Simulation summary

formula & space group & system & functional & remark & result \\
\hline
a-SiO$_2$ (4.1 OH/nm²) & - & reaction O-H* + SiMe3(NHSiMe3) → O-SiMe3* + SiMe3(NH2) (SiMe3(NHSiMe3) = hexamethyldisilazane), 1.45 nm² cell, gas at 10 Pa & transition-state theory on optB88-vdW//r2SCAN+rVV10 & not checked against measurements; one patch of a glass that a learned potential made; the reference surface relaxed to a lower form; the slab has a lower form & log10 of the rate constant of desorption of the gaseous product in s⁻¹ (250 °C) 11.4 \\
wurtzite Al$_{0.83}$Sc$_{0.17}$N doped with 8.33% Ga on the cation sites & - & stress-free, one quasi-random Al36Sc8Ga4N48 cell, uniform polarization reversal through the layered hexagonal structure & HSE06 on r2SCAN+rVV10 geometries & - & calculated band gap (at the transition state) 3.5 eV \\
amorphous InGaZnO4 of low density (5.53 g/cm³) & - & nearest metal to an H on metal at interstitial H (charge -1) & LAK ΔSCF on r2SCAN geometries & not checked against measurements; a learned potential made the glass; without the cell's charged background, about 0.2 eV higher per unit of positive charge; some sites include a lasting rearrangement of the glass; most sites probably have a lower form & core-level In 3d binding-energy shift (relative to its element's mean in the defect-free film, mean over 9 sites where that is In) -0.22 eV; core-level In 3d binding-energy shift (relative to its element's mean in the defect-free film, lowest of 9 sites where that is In) -0.72 eV; core-level In 3d binding-energy shift (relative to its element's mean in the defect-free film, highest of 9 sites where that is In) 0.02 eV; core-level In 3d binding-energy shift (relative to its element's mean in the defect-free film, mean over the 5 sites where it's bonded to 4 O and 1 H) -0.21 eV; core-level In 3d binding-energy shift (relative to its element's mean in the defect-free film, mean over the 4 sites where it's bonded to 5 O and 1 H) -0.24 eV; core-level Zn 2p binding-energy shift (relative to its element's mean in the defect-free film, mean over 15 sites where that is Zn) -0.08 eV \\
cubic scandium oxide & - & hydrogen interstitial complexed with the hydrogen interstitial, in its lowest form at each charge & DFT (r2SCAN) & the pair may not be bound; not checked against measurements & lowest principal value of the elastic dipole (positive if it expands the crystal) (charge +2, Fermi level at the valence band top) 4.5 eV; middle principal value of the elastic dipole (positive if it expands the crystal) (charge +2, Fermi level at the valence band top) 6.2 eV; highest principal value of the elastic dipole (positive if it expands the crystal) (charge +2, Fermi level at the valence band top) 9.0 eV \\
MoO$_2$ on O/Mo(110) at an O precoverage of 10.7 atoms/nm² & - & 1.12 nm² cell & rev-vdW-DF2 & this method missed its lab check on clean surfaces; the layer rearranges into a higher form than its reference, and a lower one may exist; an adsorbed state may be short-lived; the layer has a lower arrangement that the search missed & change in adsorption energy from the clean surface (positive if weaker) 2.13 eV \\
OH-terminated m-HfO$_2$($\bar{1}$11) (terminal OH: 2.3 nm⁻², bridging OH: 2.3 nm⁻²) & - & O atom (in HHfI2O; bonded to H and Hf, and to Hf of the surface) of the adsorbed product of the step O-HfI3* + H2O → O-HfI2(OH)* + HI (earlier: HfI4 binds at O-H and loses I as HI), coverage 0.76 per nm² & r2SCAN+rVV10 & the product may have lower forms & bond length O-H 0.97 Å; bond length O-Hf 2.13 Å; bond length O-Hf (to the surface) 2.23 Å; height above the adsorbate-free surface's top heavy atom 0.1 Å \\
gas-phase dissociative ionization e⁻ + SbH2(SMe) → SbH2 + SMe⁺ + 2 e⁻ & - & - & PBE0-D3(BJ)//ωB97X-D3(BJ) & not checked against measurements & thermochemical threshold energy at 0 K 11.47 eV \\
S at the (11-24)[1-100] symmetric tilt grain boundary in hcp Ru & - & one solute atom per 0.65 nm² & DFT (r2SCAN) & not checked against measurements; the host has moments that may be an artifact & free-surface segregation energy from a substitutional site in bulk Ru (negative if bound) (solute at its most stable site on either fracture surface) -4.85 eV \\
Si(100) (2×1) reconstructed surface with every dimer atom capped by one H & - & BCl3 adsorbed, 1.18 nm² cell, gas at 10 Pa & transition-state theory on rev-vdW-DF2//r2SCAN+rVV10 & not checked against measurements & log10 of the equilibrium fractional coverage by the intact molecule, ignoring reactions (250 °C) -9.6 \\
Bi segregated to a substitutional site at the Σ5 (210)[001] STGB in fcc Cu & - & one Bi atom per 0.14 nm² of boundary, pulled along its normal at 0 K with the lateral lattice held, 30-site bicrystal 3.6 Å across at its narrowest with boundaries 12 Å apart, strain counted from the clean bicrystal's length & DFT (r2SCAN) & not fully relaxed & radius of the largest void, to the nearest nucleus (at 21% strain) 2.7 Å; largest lateral slip between neighbouring atoms (at 21% strain) 0.6 Å \\
4H-silicon carbide & P6$_3$mc & yttrium incorporated on the silicon sublattice, in its lowest form at each charge & DFT (r2SCAN) & not checked against measurements & transition level above valence band (0/-1) 0.52 eV; pressure coefficient of the transition level's height above the valence band (0/-1) 5 meV/GPa; pressure coefficient of the transition level's depth below the conduction band (0/-1) -3 meV/GPa \\
amorphous HfAl$_2$O$_5$ with one added Cu atom & - & mean over cells' lowest sites & HSE06 on r2SCAN geometries & not checked against measurements; a learned potential made the glass & transition level above valence band (+2/+1) 2.24 eV \\